Calculated properties

At the SOGGA level, Cu₃Zn₂Al (Cmmm, #65) shows a mean atomic volume of 12.4 Å³/atom.